DFT results

We ran HSE06 on a Ca atom occupying an Y lattice site (Ca_Y) in bixbyite yttria (charge 0, spin 1/2, on the Y site with 6 O at a mean 2.28 Å, about C1 symmetry, nucleus: Y with 6 O at 2.22 to 2.31 Å, 2.3 Å from the atom with the most spin) (remark: a lower, rearranged state exists; the isotropic part lacks core polarization) and found that its smallest-magnitude principal value of the ⁸⁹Y hyperfine tensor is 6.95 MHz, its ⁸⁹Y hyperfine A-tensor eigenvalue of second-largest magnitude is 7.61 MHz and its largest-magnitude principal value of the ⁸⁹Y hyperfine tensor is 7.97 MHz.
We ran HSE06 on the Li-Y pair (Li_i–Y_Hf) in baddeleyite-type hafnia (charge +1, spin 1/2, about C1 symmetry, nucleus: Y with 7 O at 2.16 to 2.35 Å, part of the defect, 2.28 Å from the atom with the most spin) (remark: a lower, rearranged state exists; the isotropic part lacks core polarization) and found that its smallest-magnitude principal value of the ⁸⁹Y hyperfine tensor is 3.17 MHz, its ⁸⁹Y hyperfine A-tensor eigenvalue of second-largest magnitude is 3.86 MHz and its largest-magnitude principal value of the ⁸⁹Y hyperfine tensor is 4.23 MHz.